PbGeSi₄C₄Sn₂ (space group Cm, #8) / PET-OMAD-S (machine-learned potential) / K0: 57 GPa
TaCrN₂ (space group P6̄, #174) / SevenNet-0 (machine-learned potential) / K0: 184 GPa